| compound | system | functional | length of the new Ti-N bond in the product [Å] |
|---|---|---|---|
| NH2/NH-terminated β-Si3N4(0001) (6.0 NH2 nm⁻², 6.0 NH nm⁻²) | reaction N-H* + Ti(OiPr)4 → N-Ti(OiPr)3* + iPrOH (first ligand exchange), 1.50 nm² surface cell | r²SCAN+rVV10 | 1.91 |